{"formula": "BaAgZrF₇", "sg": "Pnma", "xc": "r²SCAN", "closest Zr–F contact distance [Å]": 2.06, "closest Ag–F contact distance [Å]": 2.50, "closest Ba–F contact distance [Å]": 2.75}
{"formula": "NbAl₂", "sg": "Cmcm", "xc": "r²SCAN", "Nb 4d electron count per atom (filled states)": 4.5, "normalized first moment of the occupied Nb 4d projected density of states about E_F [eV]": -2.05, "Al 3p electron count per atom (filled states)": 2.1, "normalized first moment of the occupied Al 3p projected density of states about E_F [eV]": -3.32}
{"formula": "C₁₄H₁₉CrNO₂S₂", "sg": "P1̄", "xc": "r2SCAN+rVV10 shifted to the HSE06 gap", "refractive index extrapolated to infinite wavelength": 1.84, "optical dielectric constant": 3.40, "optical constant n at 589 nm": 1.90, "Δn (long-wavelength limit)": 0.077, "birefringence at a wavelength of 589 nm": 0.096, "ν_d": 22}
{"formula": "Sc₂Hf₄Sn₃N₃", "sg": "C2/c", "xc": "r²SCAN", "electric field gradient (EFG) V_zz at scandium nuclei [×10²¹ V/m²]": 1.11, "(V_xx − V_yy)/V_zz at the Sc site": 0.40, "size of the Sc NMR quadrupolar coupling C_Q [MHz]": 5.92, "highest Sc NQR frequency [MHz]": 1.25}